First-principles data

compound	case	method	result
gaseous W(C6H6)(CO)2	name: (benzene)dicarbonyltungsten	ωB97M-V without VV10//ωB97X-D3(BJ)	dipole moment 4.02 D
gaseous SnF3Cl	-	PBE0-D3(BJ)	dipole moment 1.53 D; HOMO energy -10.63 eV; calculated HOMO-LUMO gap 7.21 eV; zero-point energy 19.1 kJ/mol; standard entropy at 298 K 346 J/(mol K); harmonic wavenumber of the strongest infrared band 674 cm-1
gaseous InMe2(SMe)	name: (methanethiolato)dimethylindium	ωB97M-V without VV10//ωB97X-D3(BJ)	dipole moment 2.14 D
neutral C atom interacting with a neutral F atom in vacuum	lowest state found, positive when the dipole vector (− to +) points toward F	scalar-relativistic r2SCAN	dipole moment (0.05 Å apart) 0.35 D; dipole moment (0.07 Å apart) -0.49 D; dipole moment (0.1 Å apart) -0.90 D; dipole moment (0.125 Å apart) -1.21 D; dipole moment (0.15 Å apart) -0.44 D; dipole moment (0.2 Å apart) -0.78 D